| crystal | system | functional | transition-state Bader charge of the reacting W atom [e] | transition-state Bader charge of the reacting C atom [e] | transition-state Bader charge of the reacting H atom [e] |
|---|---|---|---|---|---|
| bare W(110) | reaction HfCp(NMe2)3 → C11H22HfN3* + H* (by C-H scission; HfCp(NMe2)3 = (cyclopentadienyl)tris(dimethylamido)hafnium) at a full inhibitor layer of trimethylamine (bound by NMe3 → C3H8N* + ½ H2; 3.4 per nm²), less one molecule per cell,, 1.48 nm² cell | r2SCAN+rVV10 | 0.30 | -0.33 | -0.13 |